Calculated properties

[r2SCAN ΔSCF on r2SCAN+rVV10 geometries] clean Cu(111), Si atom (bonded to 3 N and C) of intact adsorbed SiMe(NMe2)3, surface concentration Γ = 1.14 nm⁻² (remark: not checked against measurements; the hole is probably overscreened in this small cell): core-level Si 2p3/2 binding-energy shift (relative to Si bonded to 3 N and C in gaseous SiMe(NMe2)3, after adding the adsorbate-free surface's work function) = 0.89 eV, final-state (screening) part of the Si 2p3/2 shift (relative to Si bonded to 3 N and C in gaseous SiMe(NMe2)3, after adding the adsorbate-free surface's work function) = -1.66 eV